Calculated properties

When the reaction CH3* → CH2* + H* on Al/Rh-terminated RhAl(110) precovered with 7.9 CH3 per nm² (1.01 nm² cell) is calculated with optB88-vdW//rev-vdW-DF2 (remark: not checked against measurements), the reaction energy for separately adsorbed reactants and products is 0.36 eV.

We ran harmonic transition-state theory on r2SCAN+rVV10//rev-vdW-DF2 on the reaction Ru(cymene)(chd)* → Ru(chd)* + cymene* on Ru(0001) precovered with 5.0 O per nm² (1.59 nm² cell, chd: 1,3-cyclohexadiene, cymene: p-cymene) (remark: the same calculation in rev-vdW-DF2 missed its lab check on clean surfaces' barriers; DFT didn't follow the whole path; may be too fast, as any rise to the separated fragments isn't counted) and found that its base-10 logarithm of the forward reaction rate constant in s⁻¹ at 200 °C is 4.8, its base-10 logarithm of the forward reaction rate constant in s⁻¹ at 300 °C is 6.0 and its base-10 logarithm of the forward reaction rate constant in s⁻¹ at 400 °C is 6.8.